| crystal | symmetry | case | theory | remark | result |
|---|---|---|---|---|---|
| RbVCl3 | P63/mmc | +1.5% biaxial strain in the (0001) plane | MACE-MPA-0 (machine-learned potential) | without LO-TO splitting | top zone-centre optical mode 252 cm⁻¹ |
| Al2In5P5Sb2 | R3m, no. 160 | - | DFT (r2SCAN) | - | mass density 4.567 g/cm³; nearest-neighbor distance averaged over all atoms 2.515 angstrom; lattice parameter along the a axis 4.221 angstrom; lattice parameter c 72.57 angstrom; mean distance d_avg of the 4 nearest atoms from the P site 2.543 angstrom |